Simulation summary

Cs2PbSbH (P21/m), (010) surface, 11.6 Å film; HISS (remark: doubtful: the gap is so narrow that the bands may be crossed or inverted); theoretical lowest direct bandgap 0.083 eV
PdCu2Se4 (Imma); r2SCAN+D3(BJ)-ATM; density of states N(E) averaged over approximately EF ± 0.4 eV 0.603 states/eV per atom